DFT results

compound; functional; thermodynamically stable charge state with the Fermi level at mid-gap [e]; highest stable charge state [e]; stable charge state, min. [e]
substitutional Ti on the Se site in freestanding 2H-WSe2 monolayer; dielectric-dependent range-separated hybrid r2SCAN; 0.00; 1; -1